Compound  Symmetry  Theory  Remark  Energy of mixing ΔE_mix (reference states: CaRh3GaGe and CaRh3SnGe, both in space group P-6m2) [meV atom⁻¹]
Ca2Rh6GaSnGe2  P-6m2  rev-vdW-DF2  doubtful: the cell and its end members may not have kept one structure  8.078